DFT results

* chalcopyrite AgInSe₂ (space group I4̄2d): r2SCAN+rVV10 V_zz at the Ag nucleus 2.29 ×10²¹ V/m², electric field gradient asymmetry η at the silver nucleus 0.00, V_zz at the In nucleus -0.147 ×10²¹ V/m², electric field gradient asymmetry η at the indium nucleus 0.00, In quadrupolar coupling constant C_Q (absolute value) 2.74 MHz, highest-frequency In NQR line 0.457 MHz
* strontium zirconium titanium oxide (Sr₅ZrTi₄O₁₅) (space group R3̄m): r²SCAN V_zz at the Zr nucleus -2.48 ×10²¹ V/m², electric field gradient asymmetry η at the zirconium nucleus 0.00, Zr quadrupolar coupling constant C_Q (absolute value) 10.6 MHz, highest-frequency Zr NQR line 3.17 MHz
* C13H10BrNO2 (space group P-1): r2SCAN+rVV10 V_zz at the N nucleus -6.76 ×10²¹ V/m², electric field gradient asymmetry η at the nitrogen nucleus 0.17, N quadrupolar coupling constant C_Q (absolute value) 3.34 MHz, highest-frequency N NQR line 2.64 MHz, V_zz at the Br nucleus 73.4 ×10²¹ V/m², electric field gradient asymmetry η at the bromine nucleus 0.09
* Gd₄IrCd intermetallic (space group F4̄3m): r²SCAN V_zz at the Cd nucleus -2.04 ×10²¹ V/m², electric field gradient asymmetry η at the cadmium nucleus 0.65
* Mg₂IrPt intermetallic (space group P4/mmm): r²SCAN V_zz at the Mg nucleus 0.13 ×10²¹ V/m², electric field gradient asymmetry η at the magnesium nucleus 0.00, Mg quadrupolar coupling constant C_Q (absolute value) 0.647 MHz, highest-frequency Mg NQR line 0.194 MHz
* iron vanadium oxide (FeVO₄) (space group P1̄): r2SCAN+U+rVV10 V_zz at the Fe nucleus 2.00 ×10²¹ V/m², electric field gradient asymmetry η at the iron nucleus 0.37, V_zz at the V nucleus -2.33 ×10²¹ V/m², electric field gradient asymmetry η at the vanadium nucleus 0.47, V quadrupolar coupling constant C_Q (absolute value) 2.93 MHz, highest-frequency V NQR line 0.614 MHz
* KCoCl3 (space group P63/mmc): r2SCAN+U V_zz at the K nucleus 0.68 ×10²¹ V/m², electric field gradient asymmetry η at the potassium nucleus 0.00, K quadrupolar coupling constant C_Q (absolute value) 0.987 MHz, highest-frequency K NQR line 0.494 MHz, V_zz at the Co nucleus 8.65 ×10²¹ V/m², electric field gradient asymmetry η at the cobalt nucleus 0.00
* SrAu₃Zn₂ intermetallic (space group P6/mmm): r²SCAN V_zz at the Sr nucleus 3.75 ×10²¹ V/m², electric field gradient asymmetry η at the strontium nucleus 0.00, Sr quadrupolar coupling constant C_Q (absolute value) 27.7 MHz, highest-frequency Sr NQR line 4.61 MHz, V_zz at the Zn nucleus -3.69 ×10²¹ V/m², electric field gradient asymmetry η at the zinc nucleus 0.00
* Ag₃Br₂Cl₂ (space group P1̄): r2SCAN+rVV10 V_zz at the Br nucleus 25.0 ×10²¹ V/m², electric field gradient asymmetry η at the bromine nucleus 0.60, Br quadrupolar coupling constant C_Q (absolute value) 187 MHz, highest-frequency Br NQR line 98.8 MHz, V_zz at the Cl nucleus 10.8 ×10²¹ V/m², electric field gradient asymmetry η at the chlorine nucleus 0.11
* copper gallium phosphide (Cu₄GaP₁₀) (space group R3m): r²SCAN V_zz at the Ga nucleus -6.40 ×10²¹ V/m², electric field gradient asymmetry η at the gallium nucleus 0.00, Ga quadrupolar coupling constant C_Q (absolute value) 26.4 MHz, highest-frequency Ga NQR line 13.2 MHz
* V₄CrNi intermetallic (space group P4/mmm): r²SCAN V_zz at the Cr nucleus 0.08 ×10²¹ V/m², electric field gradient asymmetry η at the chromium nucleus 0.79, Cr quadrupolar coupling constant C_Q (absolute value) 0.303 MHz, highest-frequency Cr NQR line 0.166 MHz, V_zz at the Ni nucleus -0.56 ×10²¹ V/m², electric field gradient asymmetry η at the nickel nucleus 0.35
* Pd7AlGe2 (space group I4/mmm): r²SCAN V_zz at the Al nucleus -0.42 ×10²¹ V/m², electric field gradient asymmetry η at the aluminum nucleus 0.00, Al quadrupolar coupling constant C_Q (absolute value) 1.49 MHz, highest-frequency Al NQR line 0.448 MHz, V_zz at the Ge nucleus -0.92 ×10²¹ V/m², electric field gradient asymmetry η at the germanium nucleus 0.00
* lanthanum nickel gallium nitride (LaNiGaN) (space group P4/nmm): r²SCAN V_zz at the La nucleus 1.58 ×10²¹ V/m², electric field gradient asymmetry η at the lanthanum nucleus 0.00, La quadrupolar coupling constant C_Q (absolute value) 7.86 MHz, highest-frequency La NQR line 1.68 MHz, V_zz at the Ni nucleus -0.35 ×10²¹ V/m², electric field gradient asymmetry η at the nickel nucleus 0.00
* Ca₂YGa₆ intermetallic (space group P6/mmm): r²SCAN V_zz at the Ga nucleus 3.15 ×10²¹ V/m², electric field gradient asymmetry η at the gallium nucleus 0.20, Ga quadrupolar coupling constant C_Q (absolute value) 13.0 MHz, highest-frequency Ga NQR line 6.55 MHz
* silver bismuth selenide (AgBiSe₂) (space group Fdd2): r2SCAN+rVV10 V_zz at the Ag nucleus -2.51 ×10²¹ V/m², electric field gradient asymmetry η at the silver nucleus 0.21, V_zz at the Bi nucleus -5.24 ×10²¹ V/m², electric field gradient asymmetry η at the bismuth nucleus 0.06, Bi quadrupolar coupling constant C_Q (absolute value) 53.4 MHz, highest-frequency Bi NQR line 8.90 MHz
* LiCl·H₂O (space group Cmcm): r²SCAN V_zz at the O nucleus -13.8 ×10²¹ V/m², electric field gradient asymmetry η at the oxygen nucleus 0.77, O quadrupolar coupling constant C_Q (absolute value) 8.57 MHz, highest-frequency O NQR line 2.36 MHz, V_zz at the H nucleus 3.63 ×10²¹ V/m², electric field gradient asymmetry η at the hydrogen nucleus 0.13